crystal	case	theory	remark	isotropic ⁶⁹Ga hyperfine coupling a [MHz]	axial ⁶⁹Ga hyperfine coupling b (A∥ = a + 2b) [MHz]
hexagonal gallium(III) nitride	chromium substituting for gallium, charge 0, spin 3/2, about C1 symmetry, nucleus: Ga with 4 N at 1.95 to 1.96 Å, 3.2 Å from the atom with the most spin, mean of 2 alike	HSE06	the isotropic part lacks core polarization	22.6	1.30